{"compound": "a free-standing (010) film of 6 cation layers cut from monoclinic (P21/c) ZrO2", "system": "with 2 H2O taken up on each face per 27 Å² cell", "method": "r²SCAN+rVV10", "remark": "not checked against measurements", "spacing between cation layers 1 and 2 (counted from the surface, mean of both faces) [Å]": 2.624, "spacing between cation layers 2 and 3 (counted from the surface, mean of both faces) [Å]": 2.620, "spacing between cation layers 3 and 4 (counted from the surface, mean of both faces) [Å]": 2.618}
{"compound": "unsupported (111) thin film of fluorite-structured CeO₂ (Fm-3m) with 5 cation layers", "system": "with 3 × (O replaced by 2 F) on each face per 51 Å² cell", "method": "r²SCAN+rVV10", "remark": "not checked against measurements", "spacing between cation layers 1 and 2 (counted from the surface, mean of both faces) [Å]": 3.149, "spacing between cation layers 2 and 3 (counted from the surface, mean of both faces) [Å]": 3.136}
{"compound": "isolated AlN(100) slab of 8 cation planes built from the B1 (Fm-3m) phase", "system": "2×2 cell, with 2 HF taken up on each face per 32 Å² cell", "method": "r²SCAN+rVV10", "remark": "not checked against measurements; it may have no barrier to the lower form; only metastable", "spacing between cation layers 1 and 2 (counted from the surface, mean of both faces) [Å]": 2.074, "spacing between cation layers 2 and 3 (counted from the surface, mean of both faces) [Å]": 2.013, "spacing between cation layers 3 and 4 (counted from the surface, mean of both faces) [Å]": 2.017, "spacing between cation layers 4 and 5 (counted from the surface, mean of both faces) [Å]": 2.017}
{"compound": "unsupported (111) nanosheet comprising 5 cationic layers of orthorhombic Pbcn-HfO₂", "system": "indexed on a 4.9 × 5.7 × 5.2 Å cell, at -1.5% biaxial strain, bare", "method": "r²SCAN+rVV10", "remark": "not checked against measurements; it may have no barrier to the lower form; only metastable", "spacing between cation layers 1 and 2 (counted from the face with the higher vacuum level) [Å]": 3.197, "spacing between cation layers 2 and 3 (counted from the face with the higher vacuum level) [Å]": 3.025, "spacing between cation layers 3 and 4 (counted from the face with the higher vacuum level) [Å]": 2.944, "spacing between cation layers 4 and 5 (counted from the face with the higher vacuum level) [Å]": 2.849}